We ran rVV10 on a neutral S-on-Nb antisite (S_Nb) in Pt3Nb2S8Se2 (P-3m1, No. 164) (45-site supercell, all Δμ = 0 relative to the elemental phases) and found that its defect formation enthalpy ΔHf is 3.77 eV. When a neutral vacancy on the Ag sublattice (V_Ag) (next to 5 Ag, 2 Al and 5 Cu) in AlCu6Ag5 (Cm, No. 8) (36-site supercell, all Δμ = 0 relative to the elemental phases) is calculated with GGA-PBEsol, the defect formation enthalpy ΔHf is 0.97 eV. When a neutral P interstitial (P_i) in TaP (I41md, No. 109) (phosphorus-rich, 36 atoms/cell) is calculated with OFR2 (remark: doubtful: it includes the strain energy of another functional's geometry), the defect formation enthalpy ΔHf is 4.36 eV. When a neutral Ga vacancy (site 2 of 3) in Ga5AlP4Sb2 (Pmm2) (48-atom cell, from the pure elements) is calculated with DFT-LDA (remark: doubtful: it includes the strain energy of another functional's geometry), the defect formation enthalpy ΔHf is 2.65 eV. We ran HSE on a neutral vacancy on the Sc sublattice (V_Sc) (next to 1 Al, 7 Mg and 6 Sc) in AlSc6Mg5 (Cmmm, No. 65) (36-site supercell, all Δμ = 0 relative to the elemental phases) (remark: doubtful: it includes the strain energy of another functional's geometry) and found that its defect formation enthalpy ΔHf is 1.55 eV. When a neutral vacancy on the S sublattice (V_S) in CuKS (P63/mmc, No. 194) (24-site supercell, all Δμ = 0 relative to the elemental phases) is calculated with GGA-PBEsol, the defect formation enthalpy ΔHf is 3.65 eV. When a neutral vacancy on the Ta sublattice (V_Ta) in Pd6TaCa (P4/mmm, No. 123) (32-site supercell, all Δμ = 0 relative to the elemental phases) is calculated with GGA-PBEsol (remark: doubtful), the defect formation enthalpy ΔHf is 4.20 eV. We ran LAK on a neutral Nb vacancy in Sr2LaNbN4 (Pmn21) (32-atom cell, from the pure elements) (remark: doubtful: it includes the strain energy of another functional's geometry) and found that its defect formation enthalpy ΔHf is 12.68 eV.